Computed values

Within PBEsol+DMFT, BaV3O8 (space group P21/m) is found to have a largest persistent d-electron local moment in the paramagnet of 0.919 μ_B and a largest instantaneous d-electron local moment of 1.594 μ_B. A sheet of γ-InSe (space group R3m) (1 layer) was studied in rVV10, where its directionally averaged hole effective mass (harmonic mean) equals 3.682 m_e. Within PET-MAD-S 1.6 (machine-learned potential), Nb4RuRhAl6 (space group P-3m1) is found to have a K_0 of 169 GPa. Within DFT (r2SCAN), Pt at the Ni position (Pt(Ni)) in CaNi₄Sn₂ (space group No. 140) (1 out of 16) is found to have a lattice parameter a of 7.673 Å, a lattice parameter c of 7.844 Å, an average bond length at the dopant site (11 nearest neighbors) of 2.765 Å and a volumetric strain based on volume per atom of 1.522 %.